Simulation summary

In the lab, Pt3Pu (AuCu3 type, Pm-3m) shows a band gap of 0 eV (metallic, no gap). According to HSE06, tetragonal Pt$_3$Pu in P4/mmm (remark: not the ground state) has a calculated energy gap of 0.00 eV.

According to r²SCAN, monoclinic Co$_2$Rb$_2$O$_3$F$_2$ in Cm has a largest single-site spin moment (m$_{max}$) of 2.800 μB.